Crystal  Space group  Method  Result
orthorhombic ZnIrMg  #74  DFT (r2SCAN)  elastic stiffness C44 89.6 GPa; elastic stiffness C55 80.4 GPa; elastic stiffness C66 50.9 GPa
triclinic C8H14F3PS  #2  r2SCAN+rVV10  NN C–H separation 1.09 Å; NN C–F separation 1.31 Å; distance between nearest carbon atoms 1.33 Å; NN C–P separation 1.81 Å; NN P–S separation 1.95 Å
orthorhombic Y2LaTe4  #63  r2SCAN+rVV10  ε2 at 0.5 eV excluding the intraband (Drude) term 16; ε2 at 0.75 eV excluding the intraband (Drude) term 9.1; ε2 at 1 eV excluding the intraband (Drude) term 5.4; ε2 at 1.25 eV excluding the intraband (Drude) term 2.9; ε2 at 1.5 eV excluding the intraband (Drude) term 1.9; ε2 at 2 eV excluding the intraband (Drude) term 0.95
monoclinic ordered VTe1.5Se0.5  #6  r2SCAN+rVV10  Se 4p orbital occupancy per atom 4.5; mean energy of the filled selenium 4p states measured from the Fermi level -3.38 eV
CePt2Zn  P63/mmc  DFT (r2SCAN)  Zn 3d orbital occupancy per atom 10; mean energy of the filled zinc 3d states measured from the Fermi level -7.31 eV
monoclinic Y5CaN6  #12  DFT (r2SCAN)  formation enthalpy -1.7 eV/atom
rhombohedral InAg6F12  #148  DFT (r2SCAN)  effective valence band density of states (300 K) 1.1e+21 cm^-3; valence-band separation Ev1 − Ev2 within the VBM spin channel 0.00 eV; energy distance to the opposite-spin VBM 0.38 eV
tetragonal FeNaI4  #82  r2SCAN + spin-orbit coupling  magnetocrystalline anisotropy constant 0.40 MJ/m³; E_MCA 0.63 meV per magnetic atom
monoclinic Cd3NaKO4  #8  DFT (r2SCAN)  average Bader volume of K 20.3 Å³; average Bader volume of Na 8.6 Å³; average Bader volume of Cd 18.4 Å³; average Bader volume of O 16.6 Å³
double perovskite NiSr2TeO6  #12  r2SCAN+U  Ni 3d orbital occupancy per atom 8.2; VBM-referenced center of mass of the occupied Ni 3d partial DOS -2.56 eV; Te 5s orbital occupancy per atom 0.7; VBM-referenced center of mass of the occupied Te 5s partial DOS -9.28 eV; Te 5p orbital occupancy per atom 1.2; VBM-referenced center of mass of the occupied Te 5p partial DOS -5.35 eV
monoclinic RbAsF4  #4  r2SCAN shifted to the HSE06 gap  direct absorption edge (α = 1 μm⁻¹) 6.23 eV; computed offset of the absorption onset above the band gap 0.03 eV; direct absorption edge (α = 10 μm⁻¹) 6.24 eV; linear absorption coefficient (direct transitions, 589 nm) 0.00 per μm; photovoltaic efficiency limit of a 0.5 μm film from direct optical transitions 0.0 %
hexagonal RuY3Sr  #194  DFT (r2SCAN)  Sr atomic magnetic moment μ(Sr) 0.08 Bohr magnetons; Y atomic magnetic moment μ(Y) 0.06 Bohr magnetons; Ru atomic magnetic moment μ(Ru) -0.05 Bohr magnetons